Computed values

Formula; Space group; Case; Theory; Result
W2Bi2O9; Cmc21; -; DFT-r2SCAN; computed minimum direct band gap 2.72 eV
NiGeSe; Pca21; (201) surface, non-spin-polarized; DFT-r2SCAN; surface energy per unit area 0.89 J m-2
La4MgBi2; I-42d; -; DFT-r2SCAN; magnetic moment per atom 0.00 μB/atom
MgGeTeO6; P42nm; -; r2SCAN+rVV10; "vertical energy gap from the conduction band edge to the next band up 1.67 eV; smallest separation ΔE_min to the next band for near-edge hole states 0.40 eV; minimum eigenvalue of the hole effective-mass tensor 1.47 m_e; largest principal effective mass of holes 1.93 m_e; splitting between the spin-up and spin-down valence band maxima 0.00 eV; vertical energy spacing from the valence band edge to the next band below 0.78 eV"
Ge4Se3S; Pmn21; -; HSE06 with spin-orbit coupling where it matters, averaged at 300 K, over all directions; HSE06 mean hole effective mass m_h* 0.40 m_e
Sr(NO3)2 (strontium nitrate); Pa-3; ion: H, by: interstitial, directions: 3; a search for hops corrected in HSE06 (with a learned potential, which alone relaxed some or all structures); energy barrier for interstitial hydrogen migration in three dimensions with the HSE06 hybrid functional 0.39 eV
Pt9Pd4Hf2; Cmmm; (010) surface; DFT-r2SCAN; "H adsorption energy (r2SCAN) -0.53 eV; OH adsorption energy (r2SCAN) 0.20 eV; difference in adsorption energy (H minus OH) at the r2SCAN level -0.73 eV"
HgBiO2Cl; C2/m; -; r2SCAN+D4; bulk modulus B_0 47 GPa
AuZn2O3; P2/m; -; DFT-r2SCAN; "ρ 8.23 g/cm³; cohesive energy of the solid 3.36 eV atom⁻¹; density of states at the Fermi level 0.034 per eV per atom"
GaSc2ZnCuO6; C2/m; -; DFT-HSE06; computed minimum direct band gap 3.10 eV
Pt8Y; I4/mmm; -; DFT-r2SCAN; computed bandgap 0.00 eV
Pb5O8; C2/m; -; DFT-HSE06; E_form -0.85 eV atom⁻¹
CdLi2Si2Te2Se4; Fdd2; -; r2SCANh; mean atomic volume 26.7 Å3/atom
Ni2B (dinickel boride); I4/mcm; (101) surface; the study of adsorption in BEEF-vdW (on RPBE's structures); σ_BEEF-vdW(ΔE_ads(H)) 0.06 eV
IrRu7La3BaB8; P-1; -; DFT-r2SCAN; magnetic moment per atom 0.00 μB/atom
IrNb; P4/mmm; -; DFT-r2SCAN; E_form -0.59 eV atom⁻¹